* rutile stannic oxide, Ta substitutional on Sn: HSE06 (remark: further charges may be stable) transition level below conduction band (+1/0) 0.03 eV
* 4H-silicon carbide, Na interstitial: r2SCAN with HSE06 band edges transition level below conduction band (+1/0) 0.05 eV